According to GGA-PBEsol, ordered BaTe0.25Se0.75 in Pm-3m has a volume of 36.9 Å³/atom.
At the GGA-PBEsol level, Ti4CN3 in Pm-3m shows a volume of 9.4 Å³/atom.
According to PET-OMAD-S (machine-learned potential), AlOs in Pm-3m has a volume of 13.4 Å³/atom.
At the PET-OMAD-S (machine-learned potential) level, GaSc2N3 in I4/mmm shows a volume of 10.7 Å³/atom.